{"formula": "lutetium bismuth aluminum oxide (LuBiAl₂O₆)", "sg": "#123", "case": "P = 2.5 GPa", "xc": "DFT (PBE)", "ΔV/V_0 [%]": -1.226}
{"formula": "CsYO2", "sg": "P63/mmc", "case": "at 6 GPa", "xc": "DFT (PBEsol)", "ΔV/V_0 [%]": -5.802}
{"formula": "MoWP₂Cl₂", "sg": "#187", "case": "P = 3 GPa", "xc": "PBE+D3(BJ)", "ΔV/V_0 [%]": -4.012}
{"formula": "titanium tantalum niobium nitride (TiTa₂NbN₄)", "sg": "#160", "case": "P = 2 GPa", "xc": "r2SCAN meta-GGA", "ΔV/V_0 [%]": -0.586}
{"formula": "TaC", "sg": "P3m1", "case": "at 4 GPa", "xc": "DFT (PBEsol)", "ΔV/V_0 [%]": -1.642}
{"formula": "yttrium chloride (YCl₃)", "sg": "#176", "case": "P = 2 GPa", "xc": "r2SCAN meta-GGA", "ΔV/V_0 [%]": -5.295}
{"formula": "lead titanium tin oxide (PbTi₂SnO₆)", "sg": "#123", "case": "P = 6 GPa", "xc": "DFT (PBE)", "ΔV/V_0 [%]": -3.177}
{"formula": "Cd2SnGeO6", "sg": "R3", "case": "at 12 GPa", "xc": "DFT (PBE)", "ΔV/V_0 [%]": -6.524}
{"formula": "hafnium titanium oxide (Hf₂TiO₆)", "sg": "#164", "case": "P = 10 GPa", "xc": "DFT (PBEsol)", "ΔV/V_0 [%]": -3.478}
{"formula": "paraelectric NbLiO₃", "case": "P = 9 GPa", "xc": "DFT (PBEsol)", "ΔV/V_0 [%]": -5.064}
{"formula": "tin germanide (SnGe)", "sg": "#186", "case": "P = 1 GPa", "xc": "DFT (PBEsol)", "ΔV/V_0 [%]": -1.794}
{"formula": "Mg2Zn5O7", "sg": "R3m", "case": "at 16 GPa", "xc": "r2SCAN meta-GGA", "ΔV/V_0 [%]": -8.690}